First-principles data

We ran r²SCAN on AuInTe2 in P1, No. 1 (+0.8% (001) biaxial strain) and found that its energy relative to the unstrained cell is 0.693 meV/atom and its mean in-plane stress, positive in tension is 0.418 GPa. When MgHfN2 in I4_1/amd, No. 141 (+3.6% strain along [100], no Poisson relaxation) is calculated with PET-OMat-S (machine-learned potential), the energy relative to the unstrained cell is 16.71 meV/atom and the uniaxial stress, positive in tension is 12.20 GPa. We ran GGA-PBEsol on YGaCO in R-3m, No. 166 (-1.5% [1-100] uniaxial strain) and found that its energy relative to the unstrained cell is 2.587 meV/atom and its uniaxial stress, positive in tension is -4.126 GPa. When Sr2Ca2SbBiO in I4mm, No. 107 (+2% [001] uniaxial strain) is calculated with MACE-MPA-0 (machine-learned potential), the energy relative to the unstrained cell is 2.577 meV/atom and the uniaxial stress, positive in tension is 1.410 GPa. When Ag2HgSnS2Se2 in Fmm2 (+1.2% biaxial strain in the (001) plane) is calculated with BEEF-vdW, the energy relative to the unstrained cell is 0.816 meV/atom and the mean in-plane stress, positive in tension is 0.403 GPa. When Na3HF2 in Immm (+1.6% uniaxial strain along [001], other dimensions held) is calculated with GGA-PBEsol, the energy relative to the unstrained cell is 0.720 meV/atom and the uniaxial stress, positive in tension is 1.110 GPa. We ran MACE-MPA-0 (machine-learned potential) on Co2MnNiB2 in Fmm2, No. 42 ([001]–[100] shear strain: +1.5%) and found that its energy relative to the unstrained cell is 0.647 meV/atom and its shear stress is 1.558 GPa. We ran PET-OMAD-S (machine-learned potential) on alpha-GeTe in R3m (+1.5% shear strain between [0001] and [1-100]) and found that its energy relative to the unstrained cell is 0.834 meV/atom and its shear stress is 0.639 GPa. We ran GGA-PBEsol on Ge4RuP4 in P1, No. 1 (-3% (001) biaxial strain) and found that its energy relative to the unstrained cell is 23.27 meV/atom and its mean in-plane stress, positive in tension is -7.156 GPa. When zinc sulfide in P3m1, No. 156 (+2.4% (0001) biaxial strain) is calculated with GGA-PBEsol, the energy relative to the unstrained cell is 10.53 meV/atom and the mean in-plane stress, positive in tension is 3.548 GPa. We ran rVV10 on rhombohedral antimony telluride in R-3m, No. 166 ([1-100]–[11-20] shear strain: +2.4%) and found that its energy relative to the unstrained cell is 1.581 meV/atom and its shear stress is 0.619 GPa. We ran CHGNet 0.3.0+D3(BJ) (machine-learned potential) on MgBe2SeS2 in Cc (-2.4% uniaxial strain along [001]) and found that its energy relative to the unstrained cell is 1.997 meV/atom and its uniaxial stress, positive in tension is -1.474 GPa.